First-principles data

AlInPSb in R3m, +4.5% biaxial strain parallel to (0001) | RPBE+D3 | strain-induced change in total energy: 33.85 meV per atom | average in-plane stress (tensile positive): 4.082 GPa
Chevrel-phase Mo₆LiSe₈, (0001) biaxial strain, ε_∥ = -4.5%, ε_⊥ = 0 | PBE | density of states N(E) averaged over approximately E_F ± 0.4 eV: 0.482 states/eV per atom